DFT results

Within r2SCAN-D4//ωB97X-D3(BJ), the gas-phase dissociative electron attachment e⁻ + SnHEt → SnEt⁻ + H (remark: not checked against measurements) is found to have a thermodynamic threshold (T = 0 K) of 1.44 eV.
An O atom (bonded to 3 Ga; 3.88 Å from the defect) at an O vacancy holding two H (charge +2; as one H on metal and a hydroxyl; the missing O was bonded to 3 Ga; nearest metals Ga at 1.8 Å, Ga at 1.9 Å, Ga at 2.4 Å, Ga at 3.1 Å and Ga at 3.5 Å) in amorphous Ga2O3 was studied in r²SCAN (remark: not checked against measurements; a learned potential made the glass; without the cell's charged background, about 0.2 eV higher per unit of positive charge; with the core hole its sign may differ), where its ΔEB(O 1s, initial state) with respect to the pristine-film O average equals -0.12 eV and its change in the atom's initial-state O 1s binding energy on introducing the defect equals -0.09 eV.
Within RPBE//rev-vdW-DF2, CH3CHCH2(ads) → CH2CHCH2(ads) + H(ads) on Rh(111) at a CO precoverage of 9.9 nm⁻² (supercell area of 1.01 nm²) is found to have a reverse barrier referenced to the products adsorbed separately of 0.50 eV and a difference in gas-referenced transition-state energy between the covered and clean surfaces (covered − clean) of 1.87 eV.
Within r2SCAN+rVV10, Ag_5 cluster on 1L-WS2 (lowest-energy structure lying parallel to the surface) (remark: the flat form isn't level) is found to have a minimum Ag–Ag distance within the cluster of 2.67 Å, a closest contact with a surface S atom of 2.60 Å, a Q_Bader of the cluster of 0.39 e, a cluster net spin magnetic moment from Hirshfeld analysis of 0.5 μB and an adhesion energy relative to the free cluster frozen in its supported geometry (positive = bound) of 1.97 eV.
the gas-phase reaction e + Ru(CO)3(OH2) → H2O⁺ + Ru(CO)3 + 2e was studied in B2GP-PLYP-D3(BJ)//ωB97X-D3(BJ) (remark: not checked against measurements), where its thermodynamic threshold (T = 0 K) equals 13.51 eV.
the aqueous-phase peroxyacetic acid oxidation of the Ge-H bond in a Ge(SiH3)3-H cluster representing SiGe (single-step oxidation in 1 M etchant, 3 extra water molecules treated explicitly) was studied in ωB97M-V/SMD//B3LYP-D4 (remark: this method missed its lab check; B3LYP-D4 and ωB97M-V disagree, so the saddle may be misplaced; probably too high, as this functional overestimates saddles with a long O-O bond; ωB97M-V's barriers for Ge and SiGe are far above those from measured etch rates), where its largest free energy barrier at 25 °C measured from the reactants or any preceding minimum equals 127.0 kJ/mol, its log10 of the pseudo-first-order Eyring rate constant per bond in s⁻¹ at 25 °C and 1 mol/L etchant equals -9.5 and its common logarithm of the per-bond second-order rate constant k2 in L mol⁻¹ s⁻¹ (Eyring theory, 25 °C, infinite dilution) equals -9.5.
Al2O3/OsAl(110) interface with a thin melt-quenched Al2O3 layer on CsCl-type OsAl (film areal density 49×10¹⁴ cm⁻², averaged over 2 structural models, A = 102 Å²) was studied in PBEsol + spin-orbit coupling + Boltzmann transport (remark: the same calculation in r2SCAN missed its lab check on pure metals; a learned potential made the layer; the bare face reconstructs in this cell), where its 1 - p (0 for a specular surface) equals 0.709, its current-direction-averaged slope of film resistivity versus inverse thickness per surface, thick-film limit equals 8.24 μΩ cm nm, its (ρ − ρ_bulk)·d per surface of a thick film, current parallel to [001] equals 6.38 μΩ cm nm and its (ρ − ρ_bulk)·d per surface of a thick film, current parallel to [1-10] equals 10.10 μΩ cm nm.
Within GGA-PBEsol, adsorbed atomic O on the (111) surface of copper (Cu) (space group Fm-3m) (unreconstructed stepped (332) surface with 11.7 Å wide terraces separated by close-packed, {111}-microfaceted B steps, one O every 7.6 Å along the step direction) (remark: not checked against measurements) is found to have a step binding energy (most stable step site vs. most stable terrace site, positive if the step is favored) of 0.29 eV, a shift in step-edge energy per unit length for terrace-to-step transfer of oxygen of -38 meV/Å, a dilute-limit Boltzmann estimate of log10(best step site occupancy/best terrace site occupancy) at 25 °C of 4.9, a dilute-limit Boltzmann estimate of log10(best step site occupancy/best terrace site occupancy) at 200 °C of 3.1 and a dilute-limit Boltzmann estimate of log10(best step site occupancy/best terrace site occupancy) at 400 °C of 2.2.
An O atom (neighbours Zn at 1.90 Å (which has 4 O), In at 2.04 Å (4 O), In at 2.15 Å (5 O); 2.36 Å from the defect) at an O vacancy holding one H (charge 0; as H on metal; the missing O was bonded to 2 In and 1 Zn; nearest metals In at 1.8 Å, In at 1.9 Å, Zn at 2.2 Å, Zn at 2.5 Å and In at 3.5 Å) in a-InGaZnO4 (low density, 5.24 g/cc) was studied in r²SCAN (remark: not checked against measurements; a learned potential made the glass; this form is never the stable one in HSE06), where its isotropic ¹⁷O hyperfine constant a_iso equals -41.1 MHz, its principal ¹⁷O HFCC (smallest in magnitude) equals -25.1 MHz, its intermediate-magnitude principal component of the oxygen-17 hyperfine interaction equals -25.3 MHz and its ¹⁷O HFC tensor principal value of greatest magnitude equals -72.8 MHz.
Within LAK on r2SCAN geometries, an O atom (bonded to 1 Ga and 2 Zn; 3.12 Å from the defect) at an O vacancy holding two H (charge +2; as one H on metal and a hydroxyl; the missing O was bonded to 4 Zn; nearest metals Zn at 2.1 Å, Zn at 2.2 Å, Zn at 2.3 Å, Zn at 2.8 Å and Zn at 3.7 Å) in amorphous Ga-Zn-O with Ga:Zn = 1:5 (remark: such values missed their lab check; a learned potential made the glass) is found to have a nuclear quadrupole coupling constant C_Q of ¹⁷O of 3.57 MHz.
bilayer PtSe2 (antiparallel, midway between AbC AcB and AbC BaC) (sites labeled bottom to top, uppercase for anions and lowercase for cations) was studied in r2SCAN+rVV10 (remark: not checked against measurements), where its stacking energy ΔE_stack relative to the AbC AcB registry equals 25.08 meV per unit cell and its distance from the top atomic plane of the lower layer to the bottom atomic plane of the upper layer equals 3.125 Å.
Within r2SCAN+rVV10, a gain peak (mostly the Ge-H stretch of GeH bonded to three Si) in the infrared difference spectrum (after less before, reacting groups only, field normal to the surface, 20 cm-1 line width) of the step H* + H* → H2(g) (with one atom from each of two neighbouring top atoms that aren't dimerised (SiH-H and GeH-H); each site atom also has an outer H) on Si(001)-(2×1):H surface (2.4 nm² surface cell) (remark: not checked against measurements; this method's intensities are noisy on Si and Ge, and weak ones by twofold or more; the product may have lower forms) is found to have an increase in IIR per cell, reported as one line of the same peak amplitude of 24 km/mol.
Within PBEsol + non-self-consistent spin-orbit coupling on rescaled r2SCAN geometries, tungsten disilicide (WSi2) (space group I4/mmm) (remark: not checked against measurements) is found to have an area-normalised bulk conductance in the ballistic limit ([001] direction, 300 K) of 0.148 ×10¹⁵ S/m².
Within optB88-vdW//rev-vdW-DF2, Al(acac) adsorbed on Al-terminated θ-CuAl2(001) precovered with 10.9 O per nm² (1.46 nm² cell, acac: acetylacetonate) (remark: the same calculation in rev-vdW-DF2 missed its lab check on clean surfaces; the surface itself rearranges; the layer rearranges into a lower form than its reference; may include a further rebuilding of the surface) is found to have a formation energy relative to Al(s), CH4(g), H2O(g) and H2(g) of 2.01 eV and an adsorption energy penalty vs. the clean surface (positive = weaker binding) of -0.52 eV.
the gas-phase reaction CrCp2 → CrCp + Cp was studied in PBE0-D3(BJ) (remark: a ground state's spin is unsure), where its shortest Cr-C separation between the reactant's central atom and its leaving ligand equals 2.117 Å, its maximum Cr-C distance to the leaving ligand in the reactant equals 2.208 Å, its total Wiberg-Mayer bond order to the leaving ligand equals 1.49, its sum of Bader atomic charges over the leaving ligand in the reactant equals -0.57 e and its electronic dissociation energy to unrelaxed fragments equals 430 kJ/mol.
Within CCSD(T)//PBE0-D3(BJ), the gas-phase reaction B(NEtMe)3 → BH(NEtMe)2 + MeN=CHMe (remark: not checked against measurements) is found to have a one-step enthalpic barrier at 298 K of 287.0 kJ/mol.